We ran ωB97X-D3(BJ) on the reactant complex of the gas-phase reaction Hf(N(CH3)2)4 + cyclo[NHSiH2NHSiH2] → Hf(NHSiH2NHSiH2N(CH3)2)(N(CH3)2)3 (singlet; second reactant: a molecular model of a silazane ring of two Si; surface modeled: silicon nitride) and found that its Hf–Si bond length (additional bond between the reactants) is 2.78 Å, its Mayer bond order (MBO) of the additional Hf–Si bond linking the reactants is 0.35, its Hf–H bond length for the shorter additional bond between the two reactants is 2.03 Å, its Mayer bond order of the shorter additional Hf-H bond between the two reactants is 0.40, its hafnium–hydrogen interatomic distance (longer additional reactant–reactant bond) is 2.33 Å and its Mayer bond order of the longer additional Hf-H bond between the two reactants is 0.19.

We ran ωB97X-D3(BJ) on gaseous Hf(SiCl3)Cl3⁻ (doublet, anion of: trichloro(trichlorosilyl)hafnium) and found that its Hf–Si distance is 2.659 Å, its min. Hf-Cl distance (centre to ligand) is 2.385 Å, its longest Hf–Cl distance from the central atom to a ligand is 2.396 Å, its Cl-Hf-Cl bond angle (min.) is 108 °, its maximum Cl–Hf–Cl valence angle is 128 ° and its min ∠Cl-Hf-Si is 95 °.